Simulation summary

Calculations on AlH/Pt(111) with RPBE//rev-vdW-DF2 (remark: the same calculation in rev-vdW-DF2 missed its lab check) yield a formation energy (against Al(s) and H2(g)) of -1.72 eV. Calculations on a single gas-phase pair of neutral H and Au atoms (lowest electronic state found, classical scattering by the repulsive part of the potential, by centre-of-mass energy) with scalar-relativistic CCSD(T) (remark: not checked against measurements) yield a momentum-transfer cross section (at 100 eV) of 1.16 Å², a momentum-transfer cross section (at 300 eV) of 0.596 Å², a momentum-transfer cross section (at 1000 eV) of 0.235 Å² and a momentum-transfer cross section (at 3000 eV) of 0.0867 Å². Calculations on an unsupported (100) film with a thickness of 0.77 nm, made of NiSi (Pnma) (12 atomic layers, both faces Si-terminated and cut 0.87 Å above the next Ni layer, with 5.4 H atoms/nm² adsorbed in an ordered layer on the top face) with r2SCAN yield a relaxed interlayer spacing (layers 1 and 2 from the top) of 0.810 Å, a relaxed interlayer spacing (layers 2 and 3 from the top) of 0.067 Å and a relaxed interlayer spacing (layers 3 and 4 from the top) of 0.837 Å. Calculations on Al(Me-amd)I* + I* formation from Al(Me-amd)I2* on the Al/Sc-terminated (111) facet of Al$_{3}$Sc (Me-amd: N,N'-dimethylacetamidinate) with harmonic transition-state theory on RPBE//rev-vdW-DF2 yield a log10 of the backward rate constant in s⁻¹ (300 °C, per site at unit coverages) of 6.4 and a log10 of the reaction probability per collision from the gas (300 °C) of -5.4. With r2SCAN-D4//ωB97X-D3(BJ), we obtain for gaseous COF2 (name: carbonyl fluoride) an adiabatic ionization energy of 12.63 eV. Calculations on gaseous Rh(CO) (name: carbonylrhodium) with ωB97X-D3(BJ) yield a harmonic wavenumber (mode 1 of 4 in ascending order) of 313 cm-1, a harmonic wavenumber (mode 2 of 4 in ascending order) of 314 cm-1, a harmonic wavenumber (mode 3 of 4 in ascending order) of 505 cm-1 and a harmonic wavenumber (mode 4 of 4 in ascending order) of 2130 cm-1. With r2SCAN, we obtain for B-substituted 4H-SiC (P63mc, 6.25% of Si atoms replaced, dopant density 3.0×10²¹ cm⁻³) (periodic array of neutral dopants, site beside 4 C (hexagonal), at the undoped r2SCAN lattice, site symmetry 3m, no spin-orbit coupling) (remark: the same calculation in HSE06 missed its lab check; another form is close in energy, and other methods may prefer it) an optical effective mass along c (undoped host with as many holes in rigid bands) of 1.08 m_e and an optical effective mass perpendicular to c (undoped host with as many holes in rigid bands) of 1.16 m_e. With r2SCAN with half a core hole, we obtain for an O atom (neighbours In at 2.12 Å (which has 4 O), Ga at 2.12 Å (6 O), In at 2.13 Å (6 O), In at 2.42 Å (6 O); 2.21 Å from the defect) at an O vacancy (charge +2; the missing O was bonded to 3 In and 1 Ga; nearest metals In at 2.1 Å, Ga at 2.3 Å, In at 2.5 Å, In at 3.0 Å and Ga at 3.3 Å) in amorphous InGaZnO4 (remark: such values missed their lab check; a learned potential made the glass; includes a lasting rearrangement of the glass) a shift of the onset of the O K-edge absorption (relative to the same atom without the defect) of -0.21 eV and a shift of the centroid of the O K-edge absorption (relative to the same atom without the defect) of -0.58 eV. Calculations on gaseous Si(allyl)F3 (name: (allyl)trifluorosilane) with CCSD(T)//ωB97X-D3(BJ) (remark: not checked against measurements) yield a vertical ionization energy of 10.27 eV and an adiabatic ionization energy of 9.68 eV. Calculations on substitutional Cl on the O site in amorphous Ga-Zn-O (Ga:Zn = 5:1) (at an O site originally bonded to Ga at 1.90 Å, Ga at 1.92 Å, Zn at 2.01 Å, Zn at 2.12 Å, Fermi level at the conduction band minimum, against ½Cl2 and ½O2) with HSE06 (remark: a learned potential made the glass; not checked against measurements; one site in one model) yield a formation energy (charge +1) of 3.40 eV and a formation energy (charge -1) of 3.69 eV. Calculations on CH$_{3}$CH$_{2}$C adsorbed on the Al-terminated (110) surface of γ-TiAl with rev-vdW-DF2 (remark: this method missed its lab check) yield a formation energy (against CH4(g) and H2(g)) of 2.00 eV. Calculations on the gas-phase dissociative electron attachment e⁻ + SnCl2(NH3) → SnCl2⁻ + NH3 with CCSD(T)//ωB97X-D3(BJ) (remark: not checked against measurements) yield a thermochemical threshold energy at 0 K of -0.69 eV. Calculations on substitutional beryllium in diamond (C) (in its lowest form at each charge) with DD-r2SCAN yield a lowest principal value of the elastic dipole (positive if it expands the crystal) (charge -1, Fermi level at the valence band top) of 7.0 eV, a middle principal value of the elastic dipole (positive if it expands the crystal) (charge -1, Fermi level at the valence band top) of 14.8 eV and a highest principal value of the elastic dipole (positive if it expands the crystal) (charge -1, Fermi level at the valence band top) of 14.8 eV. With LDA, we obtain for AlN in the layered hexagonal phase constrained flat, with anion-site O at 12.5% and compensating cation vacancies at 4.17% of cation sites (stress-free, Al46N42O6 cell) (remark: not checked against measurements) a lattice constant a of 3.276 Å and a lattice constant c of 4.080 Å. Calculations on an O atom (bonded to 4 In at 2.13 to 2.29 Å) in amorphous In-Ga-Zn oxide (In:Ga:Zn = 2:1:1) (defect-free, quenched sample 3) with r2SCAN (remark: such values missed their lab check; a learned potential made the glass) yield a quadrupole coupling C_Q of ¹⁷O of -2.05 MHz and a field-gradient asymmetry η of 0.39. With r2SCAN+rVV10 on rescaled rev-vdW-DF2 geometries, we obtain for As in place of one Ni atom 0.2 Å below the Al/Ni-terminated NiAl(110) surface (As relaxes off the site) (remark: the same calculation in rev-vdW-DF2 missed its lab check on pure metals) a substitution energy (As taken from gaseous AsH3 minus 3/2 H2, Ni returned to ferromagnetic solid Ni) of -0.49 eV and a segregation energy (from the like site 4.2 Å deep, negative if this site is favored) of -2.74 eV. With CCSD(T)//PBE0-D3(BJ), we obtain for the gas-phase reaction AlH2(OMe) → AlH2 + OMe (remark: not checked against measurements) a bond dissociation enthalpy at 298 K of 487.4 kJ/mol. Calculations on a Zn atom (bonded to 4 O; 3.98 Å from the defect) at an O vacancy holding one H (charge -1; as H on metal; the missing O was bonded to 1 In and 2 Zn; nearest metals Zn at 1.9 Å, Zn at 1.9 Å, In at 2.5 Å, Zn at 3.0 Å and Ga at 3.1 Å) in amorphous In-Ga-Zn oxide (In:Ga:Zn = 1:1:4) with LAK on r2SCAN geometries (remark: such values missed their lab check; a learned potential made the glass; metals trap two of the electrons, and in HSE06 such forms are almost never as stable as charge +1; includes a lasting rearrangement of the glass) yield a quadrupole coupling C_Q of ⁶⁷Zn of -34.8 MHz. With PBEsol on HSE06 geometries, we obtain for the fluorine interstitial next to the oxygen interstitial in diamond cubic Si (charge 0, spin 1/2, about Cs symmetry, nucleus: F with 1 Si at 1.63 Å, part of the defect, 2.4 Å from the atom with the most spin) (remark: this charge is never the stable one; in a test radical the isotropic part was over 25% off the all-electron value) an isotropic ¹⁹F hyperfine coupling a of 163 MHz and an axial ¹⁹F hyperfine coupling b (A∥ = a + 2b) of 26.5 MHz. With B2GP-PLYP-D3(BJ)//ωB97X-D3(BJ), we obtain for gaseous IrF4⁻ (triplet, anion of: iridium tetrafluoride) (remark: the singlet is spin-contaminated, so the true gap is probably about twice this) an electronic energy of the singlet relative to the triplet of 0.42 eV. Calculations on one impact of a neutral 8 eV He atom on bare W(100) slab (incident along the normal, on a line that passes 1.86 Å from W at the top and 1.91 Å from W at the top, slab at 0 K, depths below the host's highest atom, negative above it) with r2SCAN molecular dynamics (remark: one trajectory, not a mean) yield a gain in potential energy (at 0.7 fs) of 0.06 eV, a gain in potential energy (at 4 fs) of 0.22 eV, a gain in potential energy (at 7.4 fs) of 0.60 eV, a gain in potential energy (at 10.9 fs) of 1.37 eV, a gain in potential energy (at 14.7 fs) of 2.89 eV and a gain in potential energy (at 19.3 fs) of 5.13 eV. With r2SCAN+rVV10, we obtain for cubic zinc-blende (F-43m) Al$_{0.75}$Sc$_{0.25}$N with 12.5% O on the anion sublattice and compensating cation vacancies on 4.17% of cation sites (stress-free, one quasi-random Al34Sc12N42O6 cell) a mean Bader charge of Al of 2.49 e, a mean Bader charge of Sc of 1.89 e, a mean Bader charge of N of -2.33 e and a mean Bader charge of O of -1.63 e. Calculations on gaseous GaHEt (name: ethylhydridogallium) with ωB97M-V without VV10//ωB97X-D3(BJ) yield a dipole moment of 0.81 D. Calculations on a shorted capacitor of tetragonal (P4mm) PbTiO3 (001) between SrO-ended SrRuO3(001) electrodes (17 cation planes thick, ending in TiO2, cubic perovskite SrRuO3 strained to fit the film, abrupt single-domain model, with Sn in place of all the outermost cations at its top interface) with RPBE on r2SCAN+rVV10 geometries (remark: not checked against measurements; sensitive to spin; a band edge is near the Fermi level in r2SCAN+rVV10, so carriers may spill into the film; carriers spilled into the film in r2SCAN+rVV10, so barriers and fields reflect a pinned band edge, not the interface) yield a difference between the polarities in the two interfaces' mean electron barrier (polarized up minus down) of 0.05 eV.